Calculated properties

| crystal | space group | method | remark | result |
|---|---|---|---|---|
| Pb2ZrTiO6 | P4/mcc | PBEsol+U | doubtful: it includes the strain energy of another functional's geometry | energy relative to the I4/m order 12.48 meV/atom |
| Sr2TiSnO6 | #127 | DFT-PBE | doubtful: it includes the strain energy of another functional's geometry | energy relative to the I4/m order -5.165 meV/atom |
| Sr2HfSnO6 | P4/mbm | DFT-PBEsol | - | energy relative to the I4/m order 7.088 meV/atom; highest zone-centre vibration of the computed cell 811.5 cm⁻¹ |
| Sr2HfZrO6 | #127 | LAK | doubtful: it includes the strain energy of another functional's geometry | energy relative to the I4/m order 0.242 meV/atom |
| Sr2MgWO6 | #127 | rSCAN | doubtful: it includes the strain energy of another functional's geometry | energy relative to the I4/m order 199.4 meV/atom |
| Sr2NbRuO6 | P4/mbm | DFT-PBE | doubtful: it includes the strain energy of another functional's geometry | energy relative to the I4/m order 27.16 meV/atom |